First-principles data

formula; symmetry; case; functional; remark; ΔE_B(Cu 2p) relative to the perfect crystal [eV]
Cu2O; Pn-3m; vacancy of O next to interstitial H, charge -1, atom: Cu with 1 H at 1.71 Å, 1 O at 2.00 Å and 3 Cu at 2.38 to 2.49 Å, 1.4 Å from the defect; PBEsol ΔSCF on r²SCAN geometries; such values missed their lab check, which had only other elements; -0.72